Computed values

[transition-state theory on ωB97M-V//r2SCAN+rVV10 with a CCSD(T) cluster correction] dimer-reconstructed Si(100)-(2×1) surface with each dimer atom capped by one F, etch step (*Si)2GeF2 + HF(g) → (*Si)GeF3 + *SiH (HF breaking the Ge-Si back bond; once the site has reacted with 1 F2; Ge in place of the reacting Si atom), 1.18 nm^2 surface supercell (remark: r2SCAN+rVV10 missed its lab check on barriers): log10 of the reaction rate per free site (s⁻¹) from the gas at 1 Torr and 25 °C = -26.9, log10 of the reaction rate per free site (s⁻¹) from the gas at 1 Torr and 250 °C = -14.1, log10 of the reaction rate per free site (s⁻¹) from the gas at 1 Torr and 600 °C = -7.2, base-10 logarithm of the forward rate constant in s⁻¹ at 25 °C, with the adsorbed state as the initial state = -22.4, base-10 logarithm of the forward rate constant in s⁻¹ at 250 °C, with the adsorbed state as the initial state = -7.5, base-10 logarithm of the forward rate constant in s⁻¹ at 600 °C, with the adsorbed state as the initial state = 0.4
[r²SCAN] ZnO in P63mc, Cd_Zn at the (11-20) prismatic stacking fault, shift vector 1/2[1-101], supercell charge 0 (remark: not checked against measurements): E_seg at the site nearest the fault plane, negative for binding = -0.133 eV